Simulation summary

We ran transition-state theory on rev-vdW-DF2//r2SCAN+rVV10 on the reaction O-[C4H12NSi]* + MoO2Cl2 → O-MoOCl2(O[C4H12NSi])* at a full inhibitor layer of bis(dimethylamino)dimethylsilane (bound by SiMe2(NMe2)2 + H* → SiC4H12N* + C2H7N; 2.0 per nm²), less one molecule per cell, on β-Si<sub>3</sub>N<sub>4</sub>(0001) with surface group densities of 6.0 nm⁻² (OH) and 6.0 nm⁻² (NH) (supercell area 1.50 nm², p<sub>gas</sub> = 10 Pa) (remark: not checked against measurements; the product can fall back, so it assumes a further step that takes 1 s; the slab has a lower form; with estimated vibrations) and found that its log10 of the site-normalised net rate (s⁻¹) at 250 °C, parallel reactions not considered is -14.6, its log10 of the site-normalised net rate (s⁻¹) at 400 °C, parallel reactions not considered is -11.4 and its log10 of the site-normalised net rate (s⁻¹) at 550 °C, parallel reactions not considered is -10.8.
When the reaction Ru(C5H5)* + H2 → RuH* + CpH on amorphous SiO2 with 4.1 OH per nm², carrying the product of O-H* + RuCp2 → O-Ru(C5H5)* + CpH (1.45 nm² cell, gas at 10 Pa) is calculated with transition-state theory on optB88-vdW//r2SCAN+rVV10 (remark: not checked against measurements; a lower path may exist; a structure isn't fully relaxed; one patch of a glass that a learned potential made; the precursor's own reaction is doubtful; the product can fall back, so it assumes a further step that takes 1 s; the slab has a lower form), the log10 of the site-normalised net rate (s⁻¹) at 150 °C, parallel reactions not considered is -13.9, the log10 of the site-normalised net rate (s⁻¹) at 250 °C, parallel reactions not considered is -13.4, the log10 of the site-normalised net rate (s⁻¹) at 350 °C, parallel reactions not considered is -13.1 and the log10 of the site-normalised net rate (s⁻¹) at 450 °C, parallel reactions not considered is -12.8.
We ran transition-state theory on optB88-vdW//r2SCAN+rVV10 on the reaction Mo(NtBu)2(NMe2)2 → Mo(NtBu)(NMe2)2* + NtBu* (Mo(NtBu)2(NMe2)2 = bis(tert-butylimido)bis(dimethylamido)molybdenum) at a full inhibitor layer of bis(dimethylamino)dimethylsilane (bound by SiMe2(NMe2)2 → SiC4H12N* + C2H6N*; 1.3 per nm²) on bare tungsten(110) (supercell area 1.48 nm², p<sub>gas</sub> = 10 Pa) (remark: not checked against measurements; from a constrained structure, not a true saddle; the final products' energy is unknown; the inhibitors move aside, over an unknown barrier; with estimated vibrations) and found that its log10 of the site-normalised net rate (s⁻¹) at 150 °C, parallel reactions not considered is -60.2, its log10 of the site-normalised net rate (s⁻¹) at 250 °C, parallel reactions not considered is -50.0 and its log10 of the site-normalised net rate (s⁻¹) at 350 °C, parallel reactions not considered is -43.0.
We ran transition-state theory on optB88-vdW//r2SCAN+rVV10 on the reaction O-H* + SiH3Cl → O-SiH2Cl* + H2 on non-crystalline Al<sub>2</sub>O<sub>3</sub> with 7.2 surface OH groups per square nanometer (supercell area 1.11 nm², p<sub>gas</sub> = 10 Pa) (remark: r2SCAN+rVV10 missed its lab check on sticking probabilities; a higher saddle may lie on the way; includes a surface proton's move; one patch of a glass that a learned potential made; other bonds change too; the slab has a lower form; with estimated vibrations) and found that its log10 of the site-normalised net rate (s⁻¹) at 150 °C, parallel reactions not considered is -0.8, its log10 of the site-normalised net rate (s⁻¹) at 250 °C, parallel reactions not considered is -0.7, its log10 of the site-normalised net rate (s⁻¹) at 350 °C, parallel reactions not considered is -0.6 and its log10 of the site-normalised net rate (s⁻¹) at 450 °C, parallel reactions not considered is -0.5.
When the reaction O-H* + Hf(MeCp)2Me2 → O-Hf(MeCp)Me2* + MeCpH (Hf(MeCp)2Me2 = dimethylbis(methylcyclopentadienyl)hafnium) at a full inhibitor layer of (dimethylamino)trimethylsilane (bound by SiMe3(NMe2) + H* → SiC3H9* + C2H7N; 2.5 per nm²) on amorphous HfO2 with 6.7 OH per nm² (1.19 nm² cell, gas at 10 Pa) is calculated with transition-state theory on ωB97M-V//r2SCAN+rVV10 (remark: not checked against measurements; from a constrained structure, not a true saddle; one patch of a glass that a learned potential made; the final products' energy is unknown; with estimated vibrations), the log10 of the site-normalised net rate (s⁻¹) at 150 °C, parallel reactions not considered is -39.4, the log10 of the site-normalised net rate (s⁻¹) at 250 °C, parallel reactions not considered is -32.4 and the log10 of the site-normalised net rate (s⁻¹) at 350 °C, parallel reactions not considered is -27.6.
When the reaction HfCp2Cl2 → Hf(C5H5)2Cl* + Cl* (HfCp2Cl2 = dichlorobis(cyclopentadienyl)hafnium) at a full inhibitor layer of butanethiol (bound by BuSH → C4H9S* + ½ H2; 5.7 per nm²) on bare ruthenium(0001) (supercell area 1.57 nm², p<sub>gas</sub> = 10 Pa) is calculated with transition-state theory on optB88-vdW//r2SCAN+rVV10 (remark: not checked against measurements; a surface atom is drawn up, over an unknown barrier; from a constrained structure, not a true saddle; the final products' energy is unknown; the inhibitors move aside, over an unknown barrier; with estimated vibrations), the log10 of the site-normalised net rate (s⁻¹) at 150 °C, parallel reactions not considered is -59.4, the log10 of the site-normalised net rate (s⁻¹) at 250 °C, parallel reactions not considered is -48.5 and the log10 of the site-normalised net rate (s⁻¹) at 350 °C, parallel reactions not considered is -41.0.